Calculated properties

According to r2SCAN+rVV10 with HSE06 band edges, I4/mcm Hf2Si(001) on Fm-3m KBr(100) (remark: this method failed a lab check: a barrier's change between two metals on one substrate) has a Schottky barrier Φ_n of 0.278 eV and a Schottky barrier Φ_p of 5.24 eV.